Simulation summary

Calculations on the reaction Ru(cymene)(chd) → C16H21Ru* + H* (by C-H scission, and then H2O leaves to the gas, taking the surface's OH with it; Ru(cymene)(chd) = (1,3-cyclohexadiene)(p-cymene)ruthenium) on Cu2O(100) slab with 5.6 bridge-bonded OH per nm² (native Cu oxide model) (1.43 nm² of surface per supercell) with r2SCAN+rVV10 yield an interatomic distance across the newly formed H–O bond in the relaxed product of 1.01 Å and an interatomic distance across the newly formed C–Cu bond in the relaxed product of 1.89 Å.
With r2SCAN+rVV10, we obtain for the reaction Ru(EtCp)* + H2 → RuH(EtCp)* + H* (with that H on an atom that held the fragment) on TiN(111), with a full layer of O in the places of the next N, and H on one O in three, carrying the product of O-H* + Ru(EtCp)(NC4H4) → O-Ru(EtCp)* + pyrrole (0.93 nm² cell) (remark: the precursor's own reaction is doubtful) an interatomic distance across the newly formed H–O bond in the relaxed product of 1.05 Å and an interatomic distance across the newly formed Ru–H bond in the relaxed product of 1.66 Å.
Calculations on the reaction Mo(CO)2(NO)* + H2 → MoH(CO)2(NO)* + H* (with that H on an atom that held the fragment) on hydroxylated monoclinic ZrO2(-111), with 4.5 bridging OH per nm², carrying the product of O-H* + Mo(MeCp)(CO)2(NO) → O-Mo(CO)2(NO)* + MeCpH (1.33 nm² of surface per supercell) with r2SCAN+rVV10 (remark: the reference surface relaxed to a lower form) yield an interatomic distance across the newly formed H–O bond in the relaxed product of 0.96 Å and an interatomic distance across the newly formed Mo–H bond in the relaxed product of 1.89 Å.
Calculations on the reaction Mo(C6H6)2 → C12H11Mo* + H* (by C-H scission) on wz-CoO(0001) with 5.7 bridging OH nm⁻², as a model of the native oxide on cobalt (1.40 nm² of surface per supercell) with r2SCAN+rVV10 yield an interatomic distance across the newly formed H–O bond in the relaxed product of 0.98 Å and an interatomic distance across the newly formed C–Co bond in the relaxed product of 1.94 Å.